DFT results

formula	case	theory	remark	result
hydroxylated (101) surface of α-cristobalite SiO<sub>2</sub>, 4.9 OH nm⁻², all single silanols	reaction O-Cu(hfac)* + N2H4 → O-Cu(NHNH2)* + Hhfac (co-reactant's ligand exchange; following O-H* + Cu(hfac)2 → O-Cu(hfac)* + Hhfac; the grafted Cu is bonded to one O of the surface), A = 1.63 nm² per surface cell	r²SCAN+rVV10	not checked against measurements	adsorption energy prior to reaction, negative for binding -1.65 eV; reaction energy with both reactants and products at infinite separation 0.36 eV; reaction energy at the most stable site found, from separated reactants to separated products 0.27 eV; reaction energy excluding product desorption (separated reactants to adsorbed products) -0.08 eV; desorption energy of the gaseous product 0.44 eV
Si(111) whose top-layer Si atoms each carry one H	etch step Br2(g) → Br (on a further H) + Br (on a further Si), with the surface's Si-Si and Si-H parted, which frees HBr, with the surface's Si-H formed (the first reaction of Br2 near the Si-Si back bond of (*Si)2SiBr2; once the site has reacted with 1 HBr), surface area of 1.15 nm² per cell	RPBE//r²SCAN+rVV10	not checked against measurements	pre-reaction adsorption energy, negative for a bound state 0.06 eV; reaction energy referenced to the separated reactants 0.47 eV
diamond(111) with one H on each top C atom	etch step (*C)3CH + H(g) → (*C)2CH2 + *C• (H• breaking the C-C back bond), simulation cell of 0.88 nm²	HSE06-D3(BJ)//r²SCAN+rVV10	not checked against measurements	pre-reaction adsorption energy (negative = favorable) 0.00 eV; ΔE<sub>rxn</sub> from isolated reactants to product 1.61 eV
H/Ge(001)-(2×1)	reaction SiH4(g) + H* → SiH3* + H2(g) (exchange with a surface group; the molecule's Si atom gives one of its own H atoms to the leaving group, and takes the surface's) at a surface Sn atom next to Ge, A = 2.56 nm² per surface cell	r²SCAN+rVV10	not checked against measurements	adsorption energy prior to reaction, negative for binding -0.20 eV; reaction energy with both reactants and products at infinite separation -0.34 eV; reaction energy excluding product desorption (separated reactants to adsorbed products) -0.39 eV; desorption energy of the gaseous product 0.05 eV
slab of Ge(111) whose top-layer atoms are each capped with one H	etch step (*Ge)GeH2(OH) + HF(g) → *GeH + GeH2F(OH)(g) (HF breaking the last Ge-Ge back bond), simulation cell of 1.25 nm²	HSE06-D3(BJ)//r²SCAN+rVV10 with a ωB97M-V cluster correction	not checked against measurements	pre-reaction adsorption energy (negative = favorable) -0.49 eV; E<sub>rxn</sub> (non-interacting products minus non-interacting reactants) -0.05 eV; final-state energy relative to the separated reactants (products still adsorbed) -0.30 eV; desorption energy of the gas-phase product 0.26 eV
hydroxylated α-Al<sub>2</sub>O<sub>3</sub>(0001) surface (15.3 bridging OH nm⁻²)	reaction O-H* + Ta(NtBu)(NEt2)3 → O-Ta(NtBu)(NEt2)2* + HNEt2 (first ligand exchange), A = 1.37 nm² per surface cell	rev-vdW-DF2//r²SCAN+rVV10	not checked against measurements	adsorption energy prior to reaction, negative for binding -1.09 eV; reaction energy with both reactants and products at infinite separation -0.66 eV; reaction energy at the most stable site found, from separated reactants to separated products -1.60 eV; reaction energy excluding product desorption (separated reactants to adsorbed products) -0.10 eV
(0001) surface of β-Si<sub>3</sub>N<sub>4</sub> covered with NH<sub>2</sub> (6.0 nm⁻²) and NH (6.0 nm⁻²)	reaction Al-N-H* + SiH2I2 → Al-N-SiH2I* + HI (next cycle's ligand exchange; following N-H* + AlMe3 → N-AlMe2* + CH4 and then N-AlMe2* + NH3 → N-AlMe(NH2)* + CH4 and then N-AlMe(NH2)* + NH3 → N-Al(NH2)2* + CH4; the grafted Al is bonded to one N and two NH2 of the surface), in-plane supercell area of 1.50 nm²	r²SCAN+rVV10	not checked against measurements	adsorption energy prior to reaction (negative values indicate binding) -1.69 eV; E<sub>rxn</sub> (non-interacting reactants to non-interacting products) -0.25 eV; reaction energy from separated reactants to separated products at the most favorable site found -0.37 eV; energy change on going from infinitely separated reactants to surface-bound products, before any desorb -1.56 eV; desorption energy of the gas-phase product 1.31 eV
otherwise H-passivated 3C-SiC(001)-2×1	reaction H(g) + SiH2Cl* → SiH2* + HCl(g) (abstraction by a radical) at a surface Si atom, H adsorbed on a neighbouring Si atom, 1.52 nm² slab cell	rev-vdW-DF2//r²SCAN+rVV10	not checked against measurements	adsorption energy prior to reaction, negative for binding -0.09 eV; reaction energy with both reactants and products at infinite separation -0.07 eV; reaction energy excluding product desorption (separated reactants to adsorbed products) -0.19 eV; desorption energy of the gaseous product 0.12 eV